Computed values

Task: estimate the PBEsol result for V$_2$In in I4/mmm (-1.5% axial strain in the [001] direction).
Answer: e-ph resistivity at 300 K (I ∥ ab) 11.64 μΩ cm, phonon contribution to the c-axis resistivity at 300 K 74.01 μΩ cm, λ$_{ep}$ 0.253 and average distance an electron travels between collisions at 300 K 7.505 nm

Task: estimate the PBEsol result for Pd5In in P-6m2 (on the lattice of Ag5In).
Answer: e-ph resistivity at 300 K (I ∥ ab) 36.93 μΩ cm, phonon contribution to the c-axis resistivity at 300 K 62.51 μΩ cm, λ$_{ep}$ 0.601 and average distance an electron travels between collisions at 300 K 3.727 nm